hexagonal sodium selenide NaSe [P63/mmc] (cell parameters taken from NaS) was studied in DFT-HSE06, where its density of states within about 0.4 eV of the Fermi energy equals 0.269 states/eV per atom.